Simulation summary

ScLuYLaO6 (R3, No. 146); SevenNet-l3i5 (machine-learned potential); formation energy: -3.47 eV per atom
BiSb3STe2Se3 (Cm, No. 8); r2SCAN+D3(BJ) (remark: doubtful: it includes the strain energy of another functional's geometry); formation energy: -0.20 eV per atom
MoNbN2 (Pmm2, No. 25); DFT (r2SCAN) (remark: doubtful: it includes the strain energy of another functional's geometry); formation energy: -0.92 eV per atom
Nb2LiNaO6 (R3, No. 146); DFT (LDA); formation energy: -2.88 eV per atom
Cu2NiCoMn4Sb4 (I-42m, No. 121); MACE-MPA-0 (machine-learned potential); formation energy: -0.09 eV per atom
MgCo2S4 (Fd-3m); DFT-PBEsol; formation energy: -0.73 eV per atom
InGaS3 (R3c); PBE+D3(BJ); formation energy: -0.64 eV per atom
Al2Ga2SbAs3 (R3m, No. 160); DFT-PBE (remark: doubtful); formation energy: -0.30 eV per atom